r²SCAN (Psi4) predicts that the insertion As(NH2) + H3Si–SiH3 → H3Si–As(NH2)–SiH3 has an energy of the insertion transition state relative to the free reactants of -10.76 kJ/mol, a reaction energy ΔE of -215.36 kJ/mol and a S–T gap of the attacking species of -48.55 kJ/mol.
PET-MAD (a learned potential, unrelaxed) gives B in a void of the film (site 1, with no as neighbours) at a contact of amorphous Ti0.50Si0.50 on Si, sample 10 an E_seg relative to the bulk of 1.60 eV.
r²SCAN (VASP, relaxed) predicts that the antimony impurity occupying silicon site 4 in plane 3, surrounded by 4 Si, at an amorphous Ti0.62Si0.38 contact on silicon (sample 2) has an E_seg relative to the bulk of -0.64 eV, an electron injection barrier shift of -0.120 eV and a ΔV on dopant incorporation of 6.15 Å³.
a tunnelling model on r²SCAN (VASP, relaxed) gives sample 13 of Si0.5Ge0.5 contacted by amorphous Ti0.50(Si,Ge)0.50 with the Si atom at site 2 of plane 4 (adjacent to 2 Ge and 2 Si) replaced by B a log₁₀[ρc/(Ω cm²)] of -9.33.
PET-MAD (a learned potential) gives oxygen on a monolayer of Hf on Zr(0001) at +2.2% strain an E_ads(O) at 1/4 ML of -7.49 eV, an adsorption energy E_ads of the O added between 1/4 and 1/2 ML of -7.04 eV, an energy of adsorption of additional oxygen from 1/2 up to 1 monolayer coverage of -6.55 eV and an out-of-plane O vibration frequency at 1/4 monolayer of 443 cm⁻¹.
r²SCAN (VASP, free layers: 2, k points: 12, layers: 4, spin orbit: False) gives O on the Ru(0001)-supported V monolayer with an interlayer of Os (slab strained by -3%) an E_ads(O) at 1/4 ML of -5.85 eV, an adsorption energy E_ads of the O added between 1/4 and 1/2 ML of -5.08 eV, an energy of adsorption of additional oxygen from 1/2 up to 1 monolayer coverage of -3.83 eV and an out-of-plane O vibration frequency at 1/4 monolayer of 551 cm⁻¹.
r²SCAN (our DFT code, relaxing) predicts that a (10-13) GB in Ru has a GB energy of 0.826 J/m² and a grain-boundary free volume of 0.117 Å.
PET-MAD (a learned potential) predicts that the Si⁰ → Si²⁺ → O hop of As in Si(001)/SiO2 interface model B (entry 21, d_Si-Si = 2.35 Å, θ_Si-O-Si = 142°, strain ε = -1.2%) has a hop reaction energy (EFS − EIS) of 1.22 eV and a diffusion barrier of 2.28 eV.
PET-MAD (a learned potential) gives boron diffusion via Si⁰-Si³⁺-O in the rough Si(001)/SiO2 interface model (entry 1, d(Si-Si) = 2.35 Å, ∠Si-O-Si = 115°) at an applied strain of +0.4% a hop reaction energy (EFS − EIS) of 0.609 eV and a diffusion barrier of 1.49 eV.
r²SCAN (CP2K, on a learned potential's structure) predicts that the Si(111)/SiO2 interface (model A, -3.1% strain) with P hopping along the O–Si⁴⁺–O segment around site 20 (Si–O–Si bond angles: 140°, 120°) has a hop reaction energy (EFS − EIS) of -0.095 eV and a diffusion barrier of 2.07 eV.
r²SCAN (VASP, on a learned potential's structure, cutoff ev: 450, mesh ang: 45, semicore: True) predicts that the Σ5 (310) symmetric tilt grain boundary in molybdenum has a GB energy of 1.85 J/m².
PET-MAD (a learned potential) gives O adsorbed on monolayer Mg on Au(111) under +6% strain an E_ads(O) at 1/4 ML of -5.29 eV, an adsorption energy E_ads of the O added between 1/4 and 1/2 ML of -5.37 eV, an energy of adsorption of additional oxygen from 1/2 up to 1 monolayer coverage of -4.80 eV and an out-of-plane O vibration frequency at 1/4 monolayer of 324 cm⁻¹.
LDA (SIESTA, on a learned potential's structure, single-ζ) gives a (10-11) grain boundary in Ru with C in hole 2 a RA product of 0.6458 fΩ m².
CCSD(T) at the basis limit predicts that the insertion of Al(SiH3) into H3Si-OCH3 has a binding energy Eb of the complex of 45.39 kJ/mol, an energy of the insertion transition state relative to the free reactants of -15.86 kJ/mol and a reaction energy ΔE of -172.88 kJ/mol.
LDA (VASP, on a learned potential's structure) predicts that a Σ = 9 (221) coincidence site lattice boundary in pure copper has a GB energy of 0.953 J/m².
PET-MAD (a learned potential, unrelaxed) gives the arsenic impurity occupying silicon site 1 in plane 3, surrounded by 4 Si, at an amorphous Zr0.50Si0.50 contact on silicon (sample 3) an E_seg relative to the bulk of -0.099 eV.
r²SCAN (VASP, relaxed, k points: 4) predicts that S for Si in the film (site 12, with 7 Ti as neighbours) at a contact of amorphous Ti0.50Si0.50 on Si, sample 13 has an E_seg relative to the bulk of -2.81 eV, an electron injection barrier shift of 0.00842 eV and a ΔV on dopant incorporation of 0.412 Å³.
PET-MAD (a learned potential) gives a 3-fold supercell of the molybdenum Σ3(111) grain boundary containing interstitial carbon at position 1 a segregation energy per point defect of -1.57 eV, a GB energy of 1.31 J/m² and a grain-boundary free volume of 0.272 Å.
PET-OMATPES (a learned potential) predicts that Σ9(221) Co with P_i at GB site 1 has a segregation energy per point defect of -0.837 eV, a GB energy of 0.611 J/m² and a grain-boundary free volume of 0.639 Å.
LDA (SIESTA, on a learned potential's structure, single-ζ) gives the Ru grain boundary on (11-24) with interstitial hole 1 occupied by O a RA product of 0.6206 fΩ m².
PET-MAD (a learned potential) predicts that Ir Σ3(111) with N_i at GB site 1 has a segregation energy per point defect of -0.87 eV and a grain-boundary free volume of 1.09 Å.
HSE06 (our DFT code) predicts that oxygen on a monolayer of Ni on Ni on Co(0001) at +1.5% strain has an E_ads(O) at 1/4 ML of -2.07 eV and a work function at 1/4 ML relative to the clean surface of 1.28 eV.
PET-MAD (a learned potential) predicts that oxygen on a monolayer of Re on Re on Ta(110) at -4.8% strain has an E_ads(O) at 1/4 ML of -4.70 eV, an adsorption energy E_ads of the O added between 1/4 and 1/2 ML of -4.48 eV, an energy of adsorption of additional oxygen from 1/2 up to 1 monolayer coverage of -3.80 eV and an out-of-plane O vibration frequency at 1/4 monolayer of 524 cm⁻¹.
r²SCAN (VASP, relaxed) predicts that the selenium impurity occupying silicon site 1 in plane 1, surrounded by 4 Si, at an amorphous Pt0.50Si0.50 contact on silicon (sample 1) has an E_seg relative to the bulk of -1.37 eV, an electron injection barrier shift of -0.472 eV and a ΔV on dopant incorporation of 4.51 Å³.